DFT results

Task: estimate the RPBE ΔSCF on r2SCAN+rVV10 geometries result for an F atom (bonded to Al of the surface; one of 2 alike) of reacted hexafluorobutadiene (split into 2 × F (on Al) and C4F4 (on Al)) on bare (111)-oriented aluminum surface (coverage 0.91 per nm²) (remark: not checked against measurements; other products may be lower).
Answer: ΔE<sub>B</sub>(F 1s) + Φ(adsorbate-free surface), relative to gaseous C<sub>4</sub>F<sub>6</sub> F bonded to C at 1.31 Å -6.98 eV

Task: estimate the LAK on r2SCAN geometries result for a Zn atom (bonded to 4 O; to 5 O without the defect; 2.56 Å from the defect) at an O vacancy with one H 2.2 Å away (charge -1; as H on metal; the missing O was bonded to 1 Ga and 2 Zn; the metals nearest to the vacant site are In at 1.6 Å, In at 1.8 Å, Ga at 2.5 Å, Zn at 2.6 Å and Zn at 3.2 Å) in a-InGaZnO (In:Ga:Zn = 2:1:3) (remark: such values missed their lab check; a learned potential made the glass; the structure isn't a minimum in HSE06; metals trap two of the electrons, and in HSE06 such forms are almost never as stable as charge +1; includes a lasting rearrangement of the glass).
Answer: C_Q (e²qQ/h) of ⁶⁷Zn 11.0 MHz

Task: estimate the LAK on r2SCAN geometries result for an O atom (bonded to 4 Zn; 2.58 Å from the defect) at an O vacancy holding two H (charge +2; as one H on metal and a hydroxyl; the missing O was bonded to 4 Zn; nearest metals Zn at 1.9 Å, Zn at 2.0 Å, Zn at 2.2 Å, Zn at 2.4 Å and Zn at 2.7 Å) in amorphous indium-zinc oxide (1:5 In:Zn) (remark: such values missed their lab check; a learned potential made the glass).
Answer: ¹⁷O quadrupolar coupling constant C_Q -2.91 MHz

Task: estimate the DD-PBE0 result for fluorine substituting for oxygen in amorphous gallium zinc oxide with Ga:Zn = 5:1 (at an O site originally bonded to Ga at 1.81 Å, Ga at 1.92 Å, Zn at 2.02 Å, Fermi level at the conduction band minimum, against ½F2 and ½O2) (remark: a learned potential made the glass; not checked against measurements; one site in one model; the ion has left its site, so it's more like an interstitial near a neutral vacancy).
Answer: formation energy of the defect in the -1 charge state -0.03 eV

Q: What does r2SCAN ΔSCF give for a Zn atom (with a share of the trapped electrons; neighbours O at 1.92, 2.06 and 2.10 Å; nearest metal Zn at 2.40 Å; 2.42 Å from the defect) at an O vacancy holding one H (charge -1; as H on metal; the missing O was bonded to 2 Ga and 2 Zn; nearest metals Ga at 1.7 Å, Zn at 2.1 Å, Ga at 2.3 Å, Zn at 2.4 Å and Zn at 2.8 Å) in amorphous Ga-Zn oxide (Ga:Zn = 1:1) (remark: not checked against measurements; a learned potential made the glass; it may ionize in a larger cell; metals trap two of the electrons; without the cell's charged background, about 0.2 eV higher per unit of positive charge)?
A: The zinc 2p core-level binding energy minus its mean value in the film without defects is -0.63 eV.

Q: What does RPBE//r2SCAN+rVV10 give for a neutral As atom on P's site in bare InP(110) (1.47 nm² cell) (remark: r2SCAN+rVV10 missed its lab check)?
A: The energy change on moving the atom from the sixth layer to the top layer is -0.27 eV, the ΔE<sub>seg</sub>(L6→L2), negative for favourable segregation is -0.02 eV, the total-energy difference E<sub>3rd</sub> layer − E<sub>6th</sub> layer is -0.04 eV and the segregation energy from the sixth to the fourth atomic layer, negative if favourable is 0.00 eV.

Q: What does HSE06-D3(BJ)//r2SCAN+rVV10 give for the etch step (*Si)2(*SiI)SiI + Br(g) → (*Si)2SiIBr + *SiI• (Br• breaking the Si-Si dimer bond) on dimer-reconstructed Si(100)-(2×1) surface with each dimer atom capped by one I (1.18 nm² cell) (remark: this method missed its lab check on barriers; includes the strain of a crowded layer; semilocal DFT tends to lower or remove radicals' barriers)?
A: The E(TS) − E(adsorbed state) is 0.89 eV, the reverse reaction barrier with an intermediate as the initial state is 0.26 eV and the max_(i<j) (E<sub>j</sub> − E<sub>i</sub>) along the reaction path is 0.89 eV.

Task: estimate the PBEsol on HSE06 geometries result for Sn on Y's site in cubic Y2O3 in Ia-3 (charge -2, spin 1/2, on the Y site with 6 O at a mean 2.28 Å, about C3 symmetry, nucleus: O with 3 Y at 2.18 to 2.29 Å and 1 Sn at 2.39 Å, 2.39 Å from the atom with the most spin, mean of 3 alike) (remark: this charge is never the stable one).
Answer: ¹⁷O A<sub>iso</sub> -1.22 MHz, anisotropic ¹⁷O hyperfine coupling constant b (A∥ = a + 2b) -3.50 MHz, eQV_zz/h at the ¹⁷O nucleus -1.68 MHz and Voronoi spin population of the atom 0.033 electrons